Simulation summary

We ran LDA on Ba2CaSn3O9 (P4/mmm) (same cell size and shape as Ba2CaTi3O9) and found that its m_h* (harmonic average over directions) is 2.215 mₑ.
When LuAl3O6 (R3) (uniaxially strained by +0.8% along [1-100]) is calculated with r2SCAN (remark: doubtful), the m_h* (harmonic average over directions) is 2.440 mₑ.
We ran PBE+D3(BJ) on HfPI (P3m1) (remark: doubtful) and found that its m_h* (harmonic average over directions) is 1.031 mₑ.
We ran LDA on ordered PbZr0.5Ti0.5O3 (Pmm2) (+1.2% equibiaxial strain in (010)) and found that its m_h* (harmonic average over directions) is 0.480 mₑ, its energy relative to the unstrained structure is 2.511 meV per atom and its average of the two in-plane principal stresses (tension taken as positive) is 2.429 GPa.
When Li5PS4Cl2 (Amm2) (-0.75% uniaxial strain along [010]) is calculated with PBE, the m_h* (harmonic average over directions) is 1.428 mₑ, the energy relative to the unstrained structure is 0.138 meV per atom and the uniaxial stress σ (positive in tension) is -0.305 GPa.
We ran rev-vdW-DF2 on TiPtS4 (P2/m) and found that its m_h* (harmonic average over directions) is 0.487 mₑ.
We ran PBE on Pb2ZrSnO6 (Amm2) (-0.75% equibiaxial strain in (100)) and found that its m_h* (harmonic average over directions) is 0.585 mₑ.
We ran r2SCAN on ordered Ba0.5Sr0.5Mo0.5W0.5O4 (I-4) and found that its m_h* (harmonic average over directions) is 2.774 mₑ.
We ran PBE on YNbO4 (P21/c) (uniaxially strained by +2.4% along [001]) (remark: doubtful: the differences between the cells may be largely numerical noise or rounding) and found that its m_h* (harmonic average over directions) is 5.896 mₑ.
We ran PBE+D3(BJ) on Sb2SSeI2 (Pmn21) (uniaxially strained by -2.4% along [010]) and found that its m_h* (harmonic average over directions) is 0.959 mₑ, its energy relative to the unstrained structure is 1.666 meV per atom and its uniaxial stress σ (positive in tension) is -0.736 GPa.
We ran LAK on Ca2NF (P-3m1) (remark: doubtful) and found that its m_h* (harmonic average over directions) is 5.138 mₑ.
We ran PBE on InGaP2 (P3m1) and found that its m_h* (harmonic average over directions) is 0.181 mₑ.
When ordered PbS0.25Se0.25Te0.5 (Pmm2) (-0.8% equibiaxial strain in (001)) is calculated with r2SCAN (remark: doubtful), the m_h* (harmonic average over directions) is 0.129 mₑ.
When ScGe2SbTe5 (P3m1) is calculated with r2SCAN, the m_h* (harmonic average over directions) is 0.088 mₑ.
When GaLuO3 (C2/m) is calculated with PBEsol, the m_h* (harmonic average over directions) is 1.193 mₑ.
We ran PBEsol on ordered ScTa0.5Nb0.5O4 (I-4) (-2% equibiaxial strain in (001)) and found that its m_h* (harmonic average over directions) is 1.531 mₑ, its energy relative to the unstrained structure is 12.78 meV per atom and its average of the two in-plane principal stresses (tension taken as positive) is -9.903 GPa.
We ran LDA on PbCd5S2Se4 (Cm) (remark: doubtful) and found that its m_h* (harmonic average over directions) is 0.828 mₑ.
We ran PBE on Si3As4 (P-43m) (same cell size and shape as Ge3As4) and found that its m_h* (harmonic average over directions) is 0.362 mₑ, its modulus of rigidity (Hill average) is 31.20 GPa, its Hill-averaged Young's modulus is 74.10 GPa, its single-crystal elastic constant C11 is 73.21 GPa and its single-crystal elastic constant C12 is 22.66 GPa.
When T2-phase NaNbO3 (-0.5% equibiaxial strain in (100)) is calculated with PBEsol (remark: doubtful), the m_h* (harmonic average over directions) is 1.624 mₑ.
We ran PBE on ordered LiAlSi0.5Ge1.5O6 (P1) and found that its m_h* (harmonic average over directions) is 2.401 mₑ.
We ran PBEsol on ordered ScGa0.5Al0.5O3 (P-6m2) ([0001] axis strained by +1.6%, remaining dimensions unchanged) and found that its m_h* (harmonic average over directions) is 1.179 mₑ, its energy relative to the unstrained structure is 2.121 meV per atom and its uniaxial stress σ (positive in tension) is 4.513 GPa.
When BaPbTiO4 (I4mm) is calculated with PBEsol, the m_h* (harmonic average over directions) is 0.741 mₑ.
We ran LDA on In3Al3PAs5 (Cm) (uniaxially strained by -3% along [001]) and found that its m_h* (harmonic average over directions) is 0.124 mₑ.
When HfZrO4 (P21) (-0.8% biaxial strain in the (100) plane) is calculated with revPBE (remark: doubtful), the m_h* (harmonic average over directions) is 2.286 mₑ.
When a two-dimensional crystal of ordered Ge0.5Sn0.5SSe (uniaxially strained by -1.2% along a shortest lattice vector) is calculated with r2SCAN, the m_h* (harmonic average over directions) is 0.422 mₑ, the energy relative to the unstrained structure is 1.345 meV per atom and the in-plane uniaxial stress (+ tensile, − compressive) is -0.917 N/m.
When cubic perovskite RbCdF3 ([001], [110] shear strain component = +2.25%) is calculated with PBEsol (remark: doubtful), the m_h* (harmonic average over directions) is 0.998 mₑ.
We ran r2SCAN on W3MoSe4Te4 (Pmm2) and found that its m_h* (harmonic average over directions) is 1.114 mₑ.
When SnC7 (P-43m) is calculated with LAK, the m_h* (harmonic average over directions) is 0.349 mₑ, the modulus of rigidity (Hill average) is 198.1 GPa, the Hill-averaged Young's modulus is 475.6 GPa, the single-crystal elastic constant C11 is 508.5 GPa and the single-crystal elastic constant C12 is 142.5 GPa.
We ran r2SCAN on ordered Sn0.5Si0.25Ge0.25O2 (Pmmm) (uniaxially strained by -0.5% along [100]) and found that its m_h* (harmonic average over directions) is 1.746 mₑ, its energy relative to the unstrained structure is 0.355 meV per atom and its uniaxial stress σ (positive in tension) is -1.925 GPa.
We ran PBE on ordered K0.5Li0.5NbSe2 (P-3m1) and found that its m_h* (harmonic average over directions) is 0.599 mₑ.
When Sc3InAlN5 (I4mm) is calculated with PBE, the m_h* (harmonic average over directions) is 0.342 mₑ.
We ran PBE on Y2GeSiO7 (Cm) ([001] axis strained by +1.5%, remaining dimensions unchanged) (remark: doubtful) and found that its m_h* (harmonic average over directions) is 3.485 mₑ.